crystal; system; method; bond length from Mo to Cl [Å]; bond length from Mo to oxo [Å]; shortest bond length from Mo to hydroxide [Å]; longest bond length from Mo to hydroxide [Å]
aqueous [MoOCl2(OH)3]²⁻; distorted octahedral, doublet; B3LYP-D4/C-PCM with no outer waters; 2.600; 1.717; 1.966; 2.017